First-principles data

When the TiC₆(01-15) surface in #166 is calculated with DFT (r2SCAN), the surface energy is 1.04 J/m².

When the Al₂Cr₃Ge(10-10) surface in #164 is calculated with DFT (r2SCAN), the surface energy is 1.28 J/m².